We ran LAK on r²SCAN geometries on an In atom (neighbours O at 2.06, 2.12, 2.15, 2.20 and 2.31 Å; nearest metal In at 3.27 Å; 4.99 Å from the defect) at an O vacancy (charge +1; the missing O was bonded to 1 In and 3 Zn; nearest metals Zn at 1.9 Å, Zn at 2.0 Å, In at 2.2 Å, Zn at 2.4 Å and Ga at 3.4 Å) in amorphous-phase InGaZnO₄ (remark: not checked against measurements; a learned potential made the glass; it may ionize in a larger cell; the isotropic part lacks core polarization; this form is never the stable one in HSE06) and found that its isotropic ¹¹⁵In hyperfine coupling is 207 MHz, its principal ¹¹⁵In hyperfine value (smallest in size) is 204 MHz, its principal ¹¹⁵In hyperfine value (middle in size) is 205 MHz and its principal ¹¹⁵In hyperfine value (largest in size) is 211 MHz.